Calculated properties

r2SCAN run on tetragonal SnAu2Lu2(211) slab (P4/mbm) finished: work function φ = 3.93 eV
r2SCAN run on hexagonal InY3N2(10-10) slab (P63/mmc) finished: work function φ = 2.90 eV
r2SCAN run on monoclinic Sn5PbCo3(010) slab (C2/m) finished: work function φ = 4.35 eV
r2SCAN run on orthorhombic AuMg2Gd(010) slab (Cmcm) finished: work function φ = 2.90 eV
r2SCAN+D4 run on tetragonal ZrSiTe(001) slab (P4/nmm) finished: work function φ = 4.85 eV
r2SCAN run on Ni (Fm-3m), (331) surface, no spin finished: work function φ = 4.76 eV; vs experimental value: Ni (Fm-3m): work function = 5.22 eV
r2SCAN run on rhombohedral Al2Cu3(01-15) slab (R-3m) finished: work function φ = 4.66 eV
r2SCAN run on orthorhombic ordered Mg1.5Zn0.5Au(041) slab (Cmmm) finished: work function φ = 3.85 eV
r2SCAN run on TiAuAl2 (P4/mmm), (212) surface finished: work function φ = 4.31 eV
r2SCAN+rVV10 run on orthorhombic La5As4Se(010) slab (Immm) finished: work function φ = 3.08 eV
r2SCAN+rVV10 run on CaNb2Ir2 (I4/mmm), (103) surface finished: work function φ = 3.49 eV
r2SCAN+rVV10 run on hexagonal AlSc4N3(10-10) slab (P63/mmc) finished: work function φ = 3.04 eV
r2SCAN run on L12 Pd3La(110) slab (Pm-3m) finished: work function φ = 3.58 eV
r2SCAN run on Nb6FeRh (Pm-3), (210) surface finished: work function φ = 4.05 eV
PBEsol run on tetragonal Ir2Nb2Pr(105) slab (I4/mmm) finished: work function φ = 3.58 eV
r2SCAN+rVV10 run on tetragonal CuLaSb2(201) slab (P4/nmm) finished: work function φ = 4.07 eV